Computed values

1. amorphous SiO2 surface bearing 4.1 OH groups per nm², reaction O-H* + Ru(EtCp)(NC4H4) → O-Ru(EtCp)* + pyrrole (Ru(EtCp)(NC4H4) = (ethylcyclopentadienyl)(pyrrolyl)ruthenium), 1.45 nm² cell: r2SCAN+rVV10 (remark: one patch of a glass that a learned potential made; the slab has a lower form) d_TS(H–N) of the bond formed in the reaction 1.05 Å, d_TS(Ru–O) of the bond formed in the reaction 2.64 Å, d_TS(O–H) of the bond cleaved in the reaction 1.65 Å, d_TS(Ru–N) of the bond cleaved in the reaction 2.71 Å, smallest of the 4 scissile ruthenium–carbon bond distances at the transition state 2.17 Å, longest ruthenium–carbon distance in the transition state among the 4 such bonds broken in the reaction 2.65 Å
2. bare TiN(100) slab, reaction iPrOH → OiPr* + H* (by O-H scission, with the H going to the surface's N; iPrOH = isopropanol), 1.16 nm² cell: r2SCAN+rVV10 d_TS(H–N) of the bond formed in the reaction 1.26 Å, d_TS(O–H) of the bond cleaved in the reaction 1.27 Å, lower bound on the magnitude of the imaginary vibrational frequency at the transition state 1066 cm-1, ZPE contribution to the energy of the transition state measured from the separated reactants -0.13 eV
3. amorphous InGaZnO4 with 6.9 OH per nm², reaction O-H* + O-SiH2(NHtBu)* → (O)2SiH2* + tBuNH2 (later ligand exchange; following O-H* + SiH2(NHtBu)2 → O-SiH2(NHtBu)* + tBuNH2; the grafted Si is bonded to one O of the surface), 1.16 nm² cell: r2SCAN+rVV10 (remark: one patch of a glass that a learned potential made; the saddle covers only part of the step) transition-state interatomic distance of the H–N bond made in the reaction 1.03 Å, transition-state interatomic distance of the Si–O bond made in the reaction 2.26 Å, d(O–H) at the TS (bond cleaved) 2.17 Å, d(Si–N) at the TS (bond cleaved) 1.90 Å, lower bound on the magnitude of the imaginary frequency at the transition state 54 cm-1
4. β-Si3N4(0001) surface with 6.0 NH2/nm² and 6.0 NH/nm², reaction N-Hf(NEtMe)3* + NH3 → N-Hf(NH2)(NEtMe)2* + HNEtMe (co-reactant's ligand exchange; following N-H* + Hf(NEtMe)4 → N-Hf(NEtMe)3* + HNEtMe; the grafted Hf is bonded to one NH and one NH2 of the surface), 1.50 nm² cell: r2SCAN+rVV10 transition-state interatomic distance of the H–N bond made in the reaction 1.30 Å, transition-state interatomic distance of the Hf–N bond made in the reaction 2.29 Å, d(N–H) at the TS (bond cleaved) 1.30 Å, d(Hf–N) at the TS (bond cleaved) 2.34 Å, lower bound on the magnitude of the imaginary frequency at the transition state 1174 cm-1
5. hydroxylated monoclinic ZrO2(-111), with 4.5 bridging OH per nm², reaction O-H* + Hf(NMe2)4 → O-Hf(NMe2)3* + HNMe2 (Hf(NMe2)4 = tetrakis(dimethylamido)hafnium), 1.33 nm² cell: r2SCAN+rVV10 d_TS(H–N) of the bond formed in the reaction 1.43 Å, d_TS(Hf–O) of the bond formed in the reaction 2.25 Å, d_TS(O–H) of the bond cleaved in the reaction 1.11 Å, d_TS(Hf–N) of the bond cleaved in the reaction 2.26 Å, lower bound on the magnitude of the imaginary vibrational frequency at the transition state 560 cm-1, ZPE contribution to the energy of the transition state measured from the separated reactants 0.12 eV
6. H-terminated Si(100)-(2×1) with one H per dimer atom, reaction Si-H* + SiMe3(NC4H8) → Si-SiMe3* + pyrrolidine (ligand exchange on a hydrogen-ended surface), 1.18 nm² cell: r2SCAN+rVV10 transition-state interatomic distance of the H–N bond made in the reaction 1.02 Å, TS distance between the two Si atoms that become bonded 2.82 Å, d(Si–H) at the TS (bond cleaved) 2.45 Å, d(Si–N) at the TS (bond cleaved) 2.02 Å, lower bound on the magnitude of the imaginary frequency at the transition state 57 cm-1